{"compound": "monoclinic Lu2CoCrO6", "space_group": "P21/c", "method": "r2SCAN+U", "calculated band gap [eV]": 1.94}
{"compound": "orthorhombic KLuHf2O6", "space_group": "Pmc21", "method": "PBE", "calculated band gap [eV]": 4.49}
{"compound": "Ba2CrWO6", "space_group": "I4/mmm", "method": "r2SCAN+U+rVV10", "calculated band gap [eV]": 0.87}
{"compound": "monoclinic FrCuF3", "space_group": "C2/c", "method": "HSE06", "calculated band gap [eV]": 4.90}
{"compound": "Ac3AgSnS7", "space_group": "P63", "method": "HSE06", "calculated band gap [eV]": 1.86}
{"compound": "monoclinic K2CaZrSe4", "space_group": "P2/c", "method": "HSE06", "calculated band gap [eV]": 2.37}
{"compound": "monoclinic RbAs", "space_group": "P21/c", "method": "HSE06", "calculated band gap [eV]": 1.33}
{"compound": "Mg3CdS4", "space_group": "P-43m", "method": "HSEsol", "calculated band gap [eV]": 3.72}
{"compound": "Mg3TeO6", "space_group": "R-3", "method": "DD-r2SCANH with spin-orbit coupling", "calculated band gap [eV]": 6.96}
{"compound": "trigonal VMoSeS3", "space_group": "P3m1", "method": "HSE06", "calculated band gap [eV]": 0.55}
{"compound": "monoclinic LaScNi2C4", "space_group": "C2/m", "method": "r2SCAN", "calculated band gap [eV]": 0.00}
{"compound": "orthorhombic NdGdO3", "space_group": "Cmc21", "method": "HSE06", "remark": "4f levels left out", "calculated band gap [eV]": 4.31}